First-principles data

We ran r²SCAN on chromium palladium silicide (CrPd2Si3) in Pmc21, no. 26 and found that its first-neighbor distance r(Pd–Si) is 2.39 Å and its first-neighbor distance r(Cr–Si) is 2.40 Å. We ran r²SCAN on intermetallic Ca2LaCu6 in P6/mmm, no. 191 and found that its Cu–Cu nearest-neighbor distance is 2.40 Å, its first-neighbor distance r(Ca–Cu) is 3.11 Å and its first-neighbor distance r(La–Cu) is 3.12 Å. We ran r2SCAN+rVV10 on rubidium potassium thallium chloride (RbK2TlCl4) in P2/m, no. 10 and found that its first-neighbor distance r(K–Cl) is 3.11 Å, its first-neighbor distance r(Tl–Cl) is 3.21 Å and its first-neighbor distance r(Rb–Cl) is 3.23 Å. We ran r2SCAN+rVV10 on K2CdZn2Te4 in C2/m and found that its first-neighbor distance r(Zn–Te) is 2.61 Å, its first-neighbor distance r(Cd–Te) is 2.96 Å and its first-neighbor distance r(K–Te) is 3.59 Å.